{"compound": "amorphous InGaZnO4 of low density (4.75 g/cm³)", "system": "O atom (bonded to 1 Ga and 3 Zn; 3.24 Å from the defect) at interstitial H (charge -1; as a hydroxyl; nearest metals Ga at 2.4 Å, Ga at 2.5 Å, Zn at 2.5 Å, Zn at 3.2 Å and In at 3.4 Å)", "method": "r²SCAN", "remark": "not checked against measurements; a learned potential made the glass; metals trap two of the electrons, and in HSE06 such forms are almost never as stable as charge +1; includes a lasting rearrangement of the glass; without the cell's charged background, about 0.2 eV higher per unit of positive charge; with the core hole its sign may differ", "O 1s binding energy shift without final-state effects, relative to the O average in the defect-free film [eV]": 0.56, "O 1s BE shift (initial state only, same atom, defective minus pristine) [eV]": 0.67}
{"compound": "cubic PtAl", "space_group": "P213, no. 198", "system": "unsupported nanowire of diameter 0.95 nm with its axis along [110], made, 34 atoms per repeat, as Al17Pt17", "method": "PBEsol on rescaled r2SCAN geometries", "remark": "this method missed its lab check on elements' work functions; partly reconstructed from the ideal cut", "workfunction ϕ [eV]": 4.49}
{"compound": "H2 adsorbed on Ru(0001) already carrying 5.9 C2H5 adsorbates per square nanometre", "system": "1.02 nm² cell", "method": "r2SCAN+rVV10//rev-vdW-DF2", "remark": "a rough estimate, and no saddle", "energy barrier for the molecule to penetrate the adlayer, relative to the gas phase [eV]": 0.24}
{"compound": "the reaction Mo(NH2)F3* + H* → Mo(NH2)F2* + HF* on Mo/N-terminated β-Mo2N(001)", "method": "rev-vdW-DF2", "remark": "this method puts whole depositions too far uphill", "energy of reaction with all species adsorbed separately [eV]": 1.79}